When MnP-type rhodium monogermanide(0 1 1) is calculated with PET-MAD, on a structure that it relaxed and DFT didn't, the C adsorption energy from a machine-learned potential (structure relaxed with the same potential) is 3.46 eV, the E_ads(CH3) from MLIP relaxation is 0.22 eV and the difference in adsorption energies (C minus CH3) from geometry optimisation with a machine-learned force field is 3.24 eV.
We ran PET-MAD, on a structure that it relaxed and DFT didn't on the (210) surface of MoNiP [Pnma] and found that its C adsorption energy from a machine-learned potential (structure relaxed with the same potential) is 2.30 eV, its O adsorption energy from a machine-learned potential (structure relaxed with the same potential) is -0.41 eV and its carbon adsorption energy minus oxygen adsorption energy with structures relaxed and evaluated by a machine-learning potential is 2.71 eV.
We ran learned potential, on a structure that it relaxed and DFT didn't on Au3Zr(0 0 1) [Pmmn, no. 59] and found that its C adsorption energy from a machine-learned potential (structure relaxed with the same potential) is 2.48 eV, its E_ads(CO) from MLIP relaxation is -1.11 eV and its difference in adsorption energies (C minus CO) from geometry optimisation with a machine-learned force field is 3.59 eV.
We ran learned potential, on a structure that it relaxed and DFT didn't on fluorite-type nickel disilicide(1 1 0) and found that its C adsorption energy from a machine-learned potential (structure relaxed with the same potential) is 3.25 eV, its O adsorption energy from a machine-learned potential (structure relaxed with the same potential) is -1.21 eV and its carbon adsorption energy minus oxygen adsorption energy with structures relaxed and evaluated by a machine-learning potential is 4.46 eV.
When PdMgAs(1 1 1) [F-43m, no. 216] is calculated with learned potential, on a structure that it relaxed and DFT didn't, the C adsorption energy from a machine-learned potential (structure relaxed with the same potential) is 3.52 eV, the E_ads(CH3) from MLIP relaxation is 0.10 eV and the difference in adsorption energies (C minus CH3) from geometry optimisation with a machine-learned force field is 3.43 eV.
We ran learned potential, on a structure that it relaxed and DFT didn't on Sn2ZnIrLa(1 0 1) [P4/nmm, no. 129] and found that its C adsorption energy from a machine-learned potential (structure relaxed with the same potential) is 2.25 eV, its E_ads(CH3) from MLIP relaxation is 0.68 eV and its difference in adsorption energies (C minus CH3) from geometry optimisation with a machine-learned force field is 1.58 eV.
We ran learned potential, on a structure that it relaxed and DFT didn't on SnGa2Pt2(0001) [P63/mmc, no. 194] and found that its C adsorption energy from a machine-learned potential (structure relaxed with the same potential) is 4.40 eV, its E_ads(CH3) from MLIP relaxation is 0.81 eV and its difference in adsorption energies (C minus CH3) from geometry optimisation with a machine-learned force field is 3.59 eV.
We ran learned potential, on a structure that it relaxed and DFT didn't on the (100) surface of MgPtGa [Pnma] and found that its C adsorption energy from a machine-learned potential (structure relaxed with the same potential) is 3.60 eV, its O adsorption energy from a machine-learned potential (structure relaxed with the same potential) is -0.14 eV and its carbon adsorption energy minus oxygen adsorption energy with structures relaxed and evaluated by a machine-learning potential is 3.73 eV.